DFT results

| compound | symmetry | functional | ΔEf [eV atom⁻¹] |
|---|---|---|---|
| F3RbSn | Pnma | r2SCAN+rVV10 | -2.73 |
| TbTl9 | Cmmm | r2SCAN | -0.09 |
| O9Si4Tl2 | P63/m | r2SCAN | -2.55 |
| GaO8Sn2Ta | P2 | r2SCAN | -2.25 |